Calculated properties

YBiV2O8 (I-4m2) by DD-r²SCANH with spin-orbit coupling -> E$_{g}$^dir − E$_{g}$ (DD-r2SCANH) 0.15 eV
Li$_{2}$BaSnS$_{4}$ (I$\bar{4}$2m, No. 121) by DD-r²SCANH with spin-orbit coupling -> E$_{g}$^dir − E$_{g}$ (DD-r2SCANH) 0.00 eV
B$_{4}$O$_{5}$F$_{2}$ (Cmc2$_{1}$, No. 36) by DD-r²SCANH -> E$_{g}$^dir − E$_{g}$ (DD-r2SCANH) 0.22 eV
HfSiO$_{4}$ (I4$_{1}$/amd, No. 141) by DD-r²SCANH with spin-orbit coupling -> E$_{g}$^dir − E$_{g}$ (DD-r2SCANH) 0.41 eV
V$_{2}$MoO$_{8}$ (Cmm2, No. 35) by DD-r²SCANH with spin-orbit coupling -> E$_{g}$^dir − E$_{g}$ (DD-r2SCANH) 0.50 eV
TlPbPS4 (Pnma) by DD-r²SCANH with spin-orbit coupling -> E$_{g}$^dir − E$_{g}$ (DD-r2SCANH) 0.01 eV
Na$_{3}$As (P6$_{3}$/mmc, No. 194) by DD-r²SCANH with spin-orbit coupling -> E$_{g}$^dir − E$_{g}$ (DD-r2SCANH) 0.00 eV
Cu$_{3}$PSeS$_{3}$ (Pc, No. 7) by DD-r²SCANH with spin-orbit coupling -> E$_{g}$^dir − E$_{g}$ (DD-r2SCANH) 0.11 eV
Cu$_{4}$NbS$_{4}$Cl (I$\bar{4}$, No. 82) by DD-r²SCANH with spin-orbit coupling -> E$_{g}$^dir − E$_{g}$ (DD-r2SCANH) 0.33 eV
Li$_{2}$BeO$_{2}$ (I$\bar{4}$2d, No. 122) by DD-r²SCANH -> E$_{g}$^dir − E$_{g}$ (DD-r2SCANH) 0.00 eV
BaAl$_{2}$Te$_{4}$ (I422, No. 97) by DD-r²SCANH with spin-orbit coupling -> E$_{g}$^dir − E$_{g}$ (DD-r2SCANH) 0.43 eV
Ag$_{7}$ZrF$_{15}$ (Cm, No. 8) by DD-r²SCANH with spin-orbit coupling -> E$_{g}$^dir − E$_{g}$ (DD-r2SCANH) 0.01 eV